We ran HISS+SOC on SnSb$_{2}$O$_{6}$ (space group C2/c) and found that its calculated smallest direct gap is 1.240 eV and its hole mass (harmonic mean over directions) is 1.088 m_e.